DFT results

* polar orthorhombic (Pca21) ZrO2 with Y on 6.25% of the cation sites and Mo on 3.12% of the cation sites, stress-free, one quasi-random Zr29Y2MoO64 cell, uniform polarization reversal through the tetragonal structure: LDA (remark: not checked against measurements) energy of the reversed state relative to the start, with the dopants left in place -5.6 meV per formula unit, spontaneous polarization (half the charge switched along c) 55.5 μC/cm²
* polar orthorhombic (Pca21) HfO2 with Mg on 3.12% of the cation sites and Nb on 6.25% of the cation sites, stress-free, one quasi-random Hf29Nb2MgO64 cell, uniform polarization reversal with the polar and spacer layers swapping roles: LDA (remark: not checked against measurements) energy of the reversed state relative to the start, with the dopants left in place -1.4 meV per formula unit, spontaneous polarization (half the charge switched along c) 57.0 μC/cm²
* polar Pca2₁ phase of HfO2 with 6.25 cat.% Er and compensating vacancies on 1.56% of O sites, biaxially strained (0%) (001) film, single Hf30Er2O63 SQS, coherent polarization reversal by exchange of the polar and nonpolar spacer layers: LDA (remark: not checked against measurements) energy of the reversed state relative to the start, with the dopants left in place 17.2 meV per formula unit, spontaneous polarization (half the charge switched along c) 51.8 μC/cm²